Calculated properties

Ba2 N1 O3 Ta1 (space group Cmcm); r2SCAN meta-GGA (remark: without LO-TO splitting); highest-frequency Γ mode without LO–TO splitting 929 cm⁻¹
F6 Fe1 K1 Ni1 (space group Imma); r2SCAN+U; ΔHf -2.63 eV per atom
Hg1 Na2 S2 (space group C2/m); HSE06 hybrid DFT; theoretical Eg^dir 2.93 eV
TmAgSn2Te4 (space group Cmmm); r2SCAN meta-GGA; volumetric mass density 6.99 g/cm³; decomposition energy (negative if stable) 41 meV per atom
Na2 O13 W4 (space group P-1); r2SCAN+rVV10; elastic shear modulus 31.8 GPa; Young's modulus 82.6 GPa
cubic perovskite CsCaBr3 (space group Pm-3m); G0W0@r2SCAN (with r2SCAN's spin-orbit coupling added); theoretical Eg^dir (G0W0+SOC) 7.35 eV; theoretical energy difference between the lowest direct and fundamental quasiparticle gaps (G₀W₀ including spin–orbit coupling) 0.18 eV
Gd1 N3 Se1 (space group Pm-3m); r2SCAN meta-GGA; K0 166 GPa
Na2GaAlTe4 (space group I-42m); HSE06 hybrid DFT; theoretical Eg^dir 1.46 eV
vacancy-ordered double perovskite Cs2PtI6; HSE06, on r2SCAN+rVV10's cells; HSE06 bandgap pressure coefficient dE_g/dP -208.7 meV per GPa; HSE06 band gap volume deformation potential 3.03 eV
Co2V4O13 (space group C2/m); r2SCAN+U; ΔHf -1.96 eV per atom
Ba1 Cu1 Se4 V1 (space group P4/n); r2SCAN+rVV10; ΔHf -1.16 eV per atom
Cr1 O6 Ru1 Sr2 (space group Cmc21); r2SCAN+U; volumetric mass density 5.68 g/cm³; decomposition energy (negative if stable) 31 meV per atom